polar Pca2₁ phase of Hf$_{0.5}$Zr$_{0.5}$O$_2$ with 6.25 cat.% Li and compensating vacancies on 4.69% of O sites, fully relaxed, one Hf$_{15}$Zr$_{15}$Li$_2$O$_{61}$ special quasirandom structure (SQS), single-domain, x_1 along the long axis and x_3 along P, with P referenced to fluorite / HSE06 (remark: not checked against measurements; the polar phase is strongly distorted; functionals disagree widely) / d33 piezoelectric coefficient: 0.4 pm/V / d$_{33}$,f of a substrate-clamped film along the c axis: -0.04 pm/V
wurtzite Zn$_{0.67}$Mg$_{0.33}$O doped with Ga (8.33% of cation sites), charge-compensated by cation vacancies (4.17% of cation sites), zero pressure, one Zn$_{26}$Mg$_{16}$Ga$_4$O$_{48}$ SQS, single-domain state / r2SCAN+rVV10 (remark: this method missed its lab check) / d33 piezoelectric coefficient: 28.6 pm/V / d31 piezoelectric coefficient: -11.3 pm/V / d15 piezoelectric coefficient: -10.8 pm/V / d$_{33}$,f of a substrate-clamped film along the c axis: 12.80 pm/V